First-principles data

θ-Al2O3 (C2/m), F on O's site next to F on O's site, charge +1, spin 1/2, on the O site with 3 Al at a mean 1.83 Å and the O site with 3 Al at a mean 1.79 Å, about C1 symmetry, nucleus: O with 4 Al at 1.76 to 1.98 Å, 1.76 Å from the atom with the most spin
functional: PBEsol on HSE06 geometries
remark: this charge is never the stable one
isotropic ¹⁷O hyperfine constant A_iso: -59.5 MHz
uniaxial hyperfine constant b of the oxygen-17 nucleus (A∥ = a + 2b): -6.31 MHz
¹⁷O quadrupole coupling constant: -0.65 MHz
Voronoi spin population of the atom: 0.047 electrons

β-Ga2O3 (C2/m), Li_Ga-Ti_Ga complex, charge +2, spin 3/2, on the Ga site with 4 O at a mean 1.84 Å and the Ga site with 6 O at a mean 2.00 Å, about Cs symmetry, nucleus: O with 1 Li at 1.93 Å and 2 Ga at 2.03 Å, with the most spin
functional: r2SCAN on HSE06 geometries
remark: the ground state is unsure; in a test radical the isotropic part was over 25% off the all-electron value
isotropic ¹⁷O hyperfine constant A_iso: -34.2 MHz
uniaxial hyperfine constant b of the oxygen-17 nucleus (A∥ = a + 2b): -42.8 MHz

monoclinic ZrO2, N_O-Nb_Zr complex, charge -1, spin 1/2, on the O site with 4 Zr at a mean 2.21 Å, about C1 symmetry, nucleus: O with 2 Zr at 2.03 to 2.07 Å and 1 Nb at 2.12 Å, 2.12 Å from the atom with the most spin
functional: r2SCAN on HSE06 geometries
remark: in a test radical the isotropic part was over 25% off the all-electron value
isotropic ¹⁷O hyperfine constant A_iso: -0.12 MHz
uniaxial hyperfine constant b of the oxygen-17 nucleus (A∥ = a + 2b): -1.83 MHz

MgO (Fm-3m), Na on Mg's site next to Ti on Mg's site, charge 0, spin 1/2, about Cs symmetry, nucleus: O with 1 Ti at 2.07 Å and 5 Mg at 2.12 to 2.18 Å, 2.07 Å from the atom with the most spin
functional: r2SCAN on HSE06 geometries
remark: in a test radical the isotropic part was over 25% off the all-electron value
isotropic ¹⁷O hyperfine constant A_iso: 1.59 MHz
uniaxial hyperfine constant b of the oxygen-17 nucleus (A∥ = a + 2b): 0.30 MHz

zircon (ZrSiO4), Al_Si-H_i complex, charge +1, spin 1/2, about C1 symmetry, nucleus: O with 1 Si at 1.63 Å and 2 Zr at 2.12 to 2.33 Å, 2.85 Å from the atom with the most spin
functional: HSE06
isotropic ¹⁷O hyperfine constant A_iso: -3.98 MHz
uniaxial hyperfine constant b of the oxygen-17 nucleus (A∥ = a + 2b): -4.30 MHz
Voronoi spin population of the atom: 0.022 electrons
s-projected spin magnetization within the atom's PAW sphere: 0.001 electrons
p contribution to the site's PAW-sphere spin magnetisation: 0.021 electrons

monoclinic HfO2 (P21/c), C_O-Ta_Hf complex, charge -2, spin 1/2, on the O site with 4 Hf at a mean 2.20 Å, about C1 symmetry, nucleus: O with 3 Hf at 2.13 to 2.24 Å and 1 Ta at 2.20 Å, 2.2 Å from the atom with the most spin
functional: r2SCAN on HSE06 geometries
remark: in a test radical the isotropic part was over 25% off the all-electron value
isotropic ¹⁷O hyperfine constant A_iso: -3.94 MHz
uniaxial hyperfine constant b of the oxygen-17 nucleus (A∥ = a + 2b): -4.53 MHz

InGaZnO4 (P2/m), W on Ga's site, Ga and Zn ordered in rows, charge +2, spin 1/2, about Cs symmetry, nucleus: O with 1 W at 1.86 Å and 2 Zn at 2.06 Å, 1.86 Å from the atom with the most spin
functional: DD-PBE0 on HSE06 geometries
remark: sensitive to the k-mesh
isotropic ¹⁷O hyperfine constant A_iso: -2.84 MHz
uniaxial hyperfine constant b of the oxygen-17 nucleus (A∥ = a + 2b): -12.4 MHz
¹⁷O quadrupole coupling constant: 4.69 MHz
Voronoi spin population of the atom: 0.073 electrons

hexagonal La2O3, F_O-Sr_La complex, charge +1, spin 1/2, on the O site with 6 La at a mean 2.73 Å, about C1 symmetry, nucleus: O with 5 La at 2.79 to 2.83 Å, 1 Sr at 2.83 Å and 6 O at 2.98 to 3.19 Å, with the most spin
functional: PBEsol on HSE06 geometries
remark: a lower, rearranged state exists
isotropic ¹⁷O hyperfine constant A_iso: -15.0 MHz
uniaxial hyperfine constant b of the oxygen-17 nucleus (A∥ = a + 2b): -64.5 MHz
¹⁷O quadrupole coupling constant: -7.79 MHz
Voronoi spin population of the atom: 0.469 electrons

ordered Hf0.5Zr0.5O2 (Pc), N_O-Ta_Hf complex, polar orthorhombic phase, Hf and Zr in alternate (001) planes, charge +1, spin 1/2, on the O site with 2 Hf and 1 Zr at a mean 2.11 Å, about C1 symmetry, nucleus: O with 2 Zr at 2.03 to 2.15 Å and 1 Hf at 2.14 Å, 2.86 Å from the atom with the most spin
functional: DD-PBE0 on HSE06 geometries
remark: this charge is never the stable one
isotropic ¹⁷O hyperfine constant A_iso: -6.80 MHz
uniaxial hyperfine constant b of the oxygen-17 nucleus (A∥ = a + 2b): -3.36 MHz
¹⁷O quadrupole coupling constant: 1.81 MHz
Voronoi spin population of the atom: 0.018 electrons

α-quartz SiO2 (P3221), Re_Si center, charge +2, spin 1/2, about C2 symmetry, nucleus: O with 2 Si at 1.58 to 1.63 Å, 4.08 Å from the atom with the most spin, mean of 2 alike
functional: PBEsol on HSE06 geometries
isotropic ¹⁷O hyperfine constant A_iso: -0.71 MHz
uniaxial hyperfine constant b of the oxygen-17 nucleus (A∥ = a + 2b): -0.88 MHz
¹⁷O quadrupole coupling constant: -5.29 MHz
Voronoi spin population of the atom: 0.004 electrons

rutile TiO2 (P42/mnm), Mn_Ti center, charge +1, spin 2, about C1 symmetry, nucleus: O with 1 Mn at 1.96 Å and 2 Ti at 2.19 Å, 1.96 Å from the atom with the most spin
functional: HSE06
remark: a lower, rearranged state exists
isotropic ¹⁷O hyperfine constant A_iso: -12.4 MHz
uniaxial hyperfine constant b of the oxygen-17 nucleus (A∥ = a + 2b): -32.2 MHz
¹⁷O quadrupole coupling constant: -12.8 MHz
η: 0.46
Voronoi spin population of the atom: 0.854 electrons
s-projected spin magnetization within the atom's PAW sphere: 0.012 electrons

HfSiO4 (I41/amd), La on Hf's site, charge +1, spin 1, about C1 symmetry, nucleus: O with 1 Si at 1.66 Å and 2 Hf at 2.19 to 2.29 Å, 2.25 Å from the atom with the most spin
functional: HSE06
remark: the defect's images may have set the spin's place
isotropic ¹⁷O hyperfine constant A_iso: -27.1 MHz
uniaxial hyperfine constant b of the oxygen-17 nucleus (A∥ = a + 2b): -28.9 MHz
Voronoi spin population of the atom: 0.345 electrons
s-projected spin magnetization within the atom's PAW sphere: 0.009 electrons
p contribution to the site's PAW-sphere spin magnetisation: 0.299 electrons